Simulation summary

Calculations on CdSb2S3Br2 in P-3m1 with r²SCAN+rVV10 yield a hole mass in the heaviest direction of 37.94 mₑ, a holes' distance to the next band at their edge of 1.11 eV, an electrons' least distance to the next band, among the states near their edge of 0.87 eV, a holes' least distance to the next band, among the states near their edge of 0.38 eV and a mean electron mass within the layers of 0.17 mₑ.
With r2SCAN meta-GGA, we obtain for barium zinc oxide (BaZnO2) in P3_121 a density-of-states mass of the electrons of 0.40 mₑ, an electron mass in the lightest direction of 0.38 mₑ, an electron mass in the heaviest direction of 0.42 mₑ, an electrons' distance to the next band at their edge of 1.59 eV, a density-of-states mass of the holes of 4.79 mₑ and a hole mass in the lightest direction of 3.87 mₑ.
With r²SCAN, on the structure from r²SCAN+rVV10, of the electrons alone, at long wavelengths, we obtain for SbAsO3 in Pbca a refractive index in r2SCAN of 2.068 and a birefringence in r2SCAN of 0.207.
Calculations on GeCl2 in P-3m1 with r²SCAN+rVV10 yield a net magnetic moment of 0.0 μB per atom.
With r2SCAN meta-GGA, we obtain for thorium cobalt silicide (ThCoSi) in P4/nmm a volume of 19 Å³ per atom.
With r2SCAN meta-GGA, we obtain for lanthanum tantalum nitride (La3Ta2N6) in I4/mmm a plasma energy in r2SCAN of 2.83 eV, a resistivity at 300 K of a square wire 8 nm wide in r2SCAN of 49.8 μΩ cm, a phonon-limited resistivity at 77 K by Ziman's formula in r2SCAN of 5.69 μΩ cm, a rise of the phonon-limited resistivity with temperature at 300 K in r2SCAN of 0.423 % per K, a Drude lifetime of the electrons at 300 K in r2SCAN of 11.9 fs and a ratio of the highest to the lowest resistivity by direction in r2SCAN of 110.19.
Calculations on ZrZnInAl intermetallic in P4/mmm with r2SCAN meta-GGA yield a plasma energy in r2SCAN of 4.99 eV, a resistivity at 300 K of a square wire 8 nm wide in r2SCAN of 31.0 μΩ cm, a phonon-limited resistivity at 77 K by Ziman's formula in r2SCAN of 1.15 μΩ cm, a rise of the phonon-limited resistivity with temperature at 300 K in r2SCAN of 0.37 % per K, a Drude lifetime of the electrons at 300 K in r2SCAN of 23.6 fs and a ratio of the highest to the lowest resistivity by direction in r2SCAN of 1.12.
Calculations on Zr3InC in Pm-3m (wavelength: 450, thickness: 10) with PBEsol, from the optical spectrum yield a plasma energy of the free electrons of 3.19 eV.
With r2SCAN meta-GGA, we obtain for calcium niobium aluminum carbide (CaNb2AlC2) in P6_3/mmc a net magnetic moment of 0.0 μB per atom.
With r²SCAN+rVV10, we obtain for lutetium copper telluride (LuCuTe2) in R3m a computed band gap of 0.5 eV.
With r2SCAN meta-GGA, we obtain for Sc2Ti2ON3 in R-3m a net magnetic moment of 0.0 μB per atom.
With r²SCAN+rVV10 with independent particles and HSE06's gap, at 589 nm, we obtain for GeS2 in Pmc2_1 a birefringence at 589 nm, if that lies below the direct gap of 0.094 and a refractive index at 589 nm, if that lies below the direct gap of 2.50.
With r²SCAN+rVV10, we obtain for Sr2SnSe4 in Ama2 (temperature: 300) a share of the heat-carrying phonons' scattering that is by four-phonon collisions at 300 K by the Boltzmann equation in r2SCAN of 17 % and a free path beyond which half of the heat is carried at 300 K by the Boltzmann equation in r2SCAN of 7.1 nm.
Calculations on alpha-B2O3 in P3_121 with r²SCAN+rVV10 yield a density of 2.61 g/cm³, an energy above competing phases of -1860 meV/atom and a cohesive energy of 6.81 eV/atom. Experiment gives B2O3 (P3121) a density of 2.56 g/cm³ (B2O3-I (hexagonal)) and a cohesive energy of 6.4718 eV per atom (hexagonal, 0 K).
Calculations on BCN in Amm2 with r2SCAN meta-GGA yield a density of 2.20 g/cm³, an energy above competing phases of 108 meV/atom and a cohesive energy of 7.01 eV/atom. Experimentally, BCN (hexagonal) has a density of 2.257 g/cm³ (powder, X-ray density, sample 1 of 3, X-ray diffraction).
Calculations on K2AgPBr6 in R-3 with r²SCAN+rVV10 yield a density-of-states mass of the electrons of 0.81 mₑ, an electron mass in the lightest direction of 0.34 mₑ, an electron mass in the heaviest direction of 0.40 mₑ, an electrons' distance to the next band at their edge of 2.01 eV, a density-of-states mass of the holes of 1.10 mₑ and a hole mass in the lightest direction of 0.40 mₑ.